Calculated properties

amorphous oxide of In and Ga in the atomic ratio 3:1, In atom (bonded to 4 O and 1 H; to 5 O without the defect; 1.91 Å from the defect) at an O vacancy holding one H (charge +1; as H on metal; the missing O was bonded to 3 In and 1 Ga; nearest metals In at 2.0 Å, In at 2.1 Å, Ga at 2.1 Å, In at 2.7 Å and Ga at 3.7 Å) by r2SCAN (remark: not checked against measurements; a learned potential made the glass; without the cell's charged background, about 0.2 eV higher per unit of positive charge; with the core hole its sign may differ) => initial-state chemical shift of the In 1s binding energy from its mean in the defect-free film 0.29 eV, initial-state ΔBE(In 1s) vs. the same atom without the defect 0.33 eV
amorphous oxide of In and Ga in the atomic ratio 2:1, In atom (bonded to 6 O; 3.89 Å from the defect) at an O vacancy with one H 4.3 Å away (charge -1; as H on metal; the missing O was bonded to 2 In and 1 Ga; the metals nearest to the vacant site are In at 1.8 Å, In at 2.0 Å, In at 2.2 Å, In at 2.3 Å and In at 3.8 Å) by r2SCAN (remark: not checked against measurements; a learned potential made the glass; it may ionize in a larger cell; metals trap two of the electrons, and in HSE06 such forms are almost never as stable as charge +1; without the cell's charged background, about 0.2 eV higher per unit of positive charge; with the core hole its sign may differ) => initial-state chemical shift of the In 1s binding energy from its mean in the defect-free film 0.04 eV, initial-state ΔBE(In 1s) vs. the same atom without the defect 0.10 eV
amorphous In-Ga-Zn-O (In:Ga:Zn = 3:2:1), In atom (bonded to 6 O; 3.43 Å from the defect) at interstitial H (charge +1; as a hydroxyl; nearest metals Ga at 2.5 Å, In at 2.6 Å, Ga at 2.6 Å, In at 2.7 Å and In at 2.8 Å) by r2SCAN (remark: not checked against measurements; a learned potential made the glass; without the cell's charged background, about 0.2 eV higher per unit of positive charge; with the core hole its sign may differ) => initial-state chemical shift of the In 1s binding energy from its mean in the defect-free film -0.23 eV, initial-state ΔBE(In 1s) vs. the same atom without the defect -0.03 eV
amorphous In-Zn oxide (In:Zn = 2:1), In atom (bonded to 5 O; to 6 O without the defect; 2.36 Å from the defect) at an O vacancy (charge 0; the missing O was bonded to 3 In and 1 Zn; nearest metals In at 1.6 Å, In at 2.1 Å, In at 2.4 Å, Zn at 2.7 Å and In at 3.7 Å) by r2SCAN (remark: not checked against measurements; a learned potential made the glass; it may ionize in a larger cell; with the core hole its sign may differ) => initial-state chemical shift of the In 1s binding energy from its mean in the defect-free film 0.38 eV, initial-state ΔBE(In 1s) vs. the same atom without the defect 0.34 eV
amorphous oxide of In and Ga in the atomic ratio 1:2, In atom (bonded to 6 O; to 5 O without the defect; 3.91 Å from the defect) at an O vacancy (charge +2; the missing O was bonded to 2 In and 1 Ga; nearest metals Ga at 2.2 Å, In at 2.5 Å, Ga at 2.5 Å, In at 2.9 Å and In at 3.5 Å) by r2SCAN (remark: not checked against measurements; a learned potential made the glass; without the cell's charged background, about 0.2 eV higher per unit of positive charge; with the core hole its sign may differ) => initial-state chemical shift of the In 1s binding energy from its mean in the defect-free film 0.21 eV, initial-state ΔBE(In 1s) vs. the same atom without the defect -0.02 eV
amorphous InGaZnO4 of low density (5.53 g/cm³), In atom (bonded to 6 O; 3.59 Å from the defect) at an O vacancy with one H 3.2 Å away (charge -1; as H on metal; the missing O was bonded to 3 In and 1 Ga; the metals nearest to the vacant site are Zn at 1.4 Å, In at 1.8 Å, In at 2.3 Å, Ga at 3.0 Å and Ga at 3.5 Å) by r2SCAN (remark: not checked against measurements; a learned potential made the glass; metals trap two of the electrons, and in HSE06 such forms are almost never as stable as charge +1; includes a lasting rearrangement of the glass; without the cell's charged background, about 0.2 eV higher per unit of positive charge; with the core hole its sign may differ) => initial-state chemical shift of the In 1s binding energy from its mean in the defect-free film -0.27 eV, initial-state ΔBE(In 1s) vs. the same atom without the defect -0.03 eV
amorphous In2O3, In atom (bonded to 6 O; 2.58 Å from the defect) at interstitial H (charge -1; as a hydroxyl; nearest metals In at 2.5 Å, In at 2.6 Å, In at 2.7 Å, In at 2.8 Å and In at 2.9 Å) by r2SCAN (remark: not checked against measurements; a learned potential made the glass; it may ionize in a larger cell; metals trap two of the electrons, and in HSE06 such forms are almost never as stable as charge +1; includes a lasting rearrangement of the glass; without the cell's charged background, about 0.2 eV higher per unit of positive charge; with the core hole its sign may differ) => initial-state chemical shift of the In 1s binding energy from its mean in the defect-free film 0.20 eV, initial-state ΔBE(In 1s) vs. the same atom without the defect 0.17 eV
amorphous In-Ga-Zn-O (In:Ga:Zn = 2:1:3), In atom (bonded to 5 O; to 6 O without the defect; 2.49 Å from the defect) at an O vacancy with one H 3.7 Å away (charge +1; as H on metal; the missing O was bonded to 3 In and 2 Zn; the metals nearest to the vacant site are Zn at 2.2 Å, In at 2.2 Å, In at 2.3 Å, In at 2.5 Å and Zn at 2.5 Å) by r2SCAN (remark: not checked against measurements; a learned potential made the glass; without the cell's charged background, about 0.2 eV higher per unit of positive charge; with the core hole its sign may differ) => initial-state chemical shift of the In 1s binding energy from its mean in the defect-free film -0.01 eV, initial-state ΔBE(In 1s) vs. the same atom without the defect 0.33 eV
amorphous oxide of In and Ga in the atomic ratio 1:5, In atom (neighbours O at 2.11, 2.12, 2.16, 2.19 and 2.20 Å; nearest metal Ga at 3.18 Å), defect-free quenched configuration #7 by r2SCAN (remark: not checked against measurements; a learned potential made the glass) => initial-state chemical shift of the In 1s binding energy from its mean in the defect-free film -0.09 eV
amorphous In-Ga-Zn oxide (In:Ga:Zn = 1:1:2), In atom (bonded to 6 O; 3.02 Å from the defect) at interstitial H (charge -1; as H on metal; nearest metals Zn at 1.8 Å, Zn at 1.8 Å, Zn at 2.5 Å, Zn at 2.7 Å and In at 3.0 Å) by r2SCAN (remark: not checked against measurements; a learned potential made the glass; usually not the lowest form at this charge; without the cell's charged background, about 0.2 eV higher per unit of positive charge; with the core hole its sign may differ) => initial-state chemical shift of the In 1s binding energy from its mean in the defect-free film 0.16 eV, initial-state ΔBE(In 1s) vs. the same atom without the defect -0.01 eV
amorphous In-Ga-Zn-O (In:Ga:Zn = 2:1:2), In atom (with a share of the trapped electrons; neighbours O at 2.16, 2.27, 2.27 and 2.36 Å; nearest metal In at 3.04 Å; 1.6 Å from the defect) at an O vacancy with one H 2.3 Å away (charge -1; as H on metal; the missing O was bonded to 2 In and 1 Zn; the metals nearest to the vacant site are In at 1.6 Å, In at 1.8 Å, Zn at 2.3 Å, Zn at 2.8 Å and Zn at 3.3 Å) by r2SCAN (remark: not checked against measurements; a learned potential made the glass; metals trap two of the electrons, and in HSE06 such forms are almost never as stable as charge +1; without the cell's charged background, about 0.2 eV higher per unit of positive charge; with the core hole its sign may differ) => initial-state chemical shift of the In 1s binding energy from its mean in the defect-free film 0.52 eV, initial-state ΔBE(In 1s) vs. the same atom without the defect 0.21 eV
amorphous In-Ga oxide (In:Ga = 1:1), In atom (bonded to 6 O; 2.99 Å from the defect) at interstitial H (charge -1; as H on metal; nearest metals Ga at 1.5 Å, Ga at 1.7 Å, Ga at 2.9 Å, In at 3.0 Å and In at 3.3 Å) by r2SCAN (remark: not checked against measurements; a learned potential made the glass; usually not the lowest form at this charge; without the cell's charged background, about 0.2 eV higher per unit of positive charge; with the core hole its sign may differ) => initial-state chemical shift of the In 1s binding energy from its mean in the defect-free film -0.54 eV, initial-state ΔBE(In 1s) vs. the same atom without the defect 0.26 eV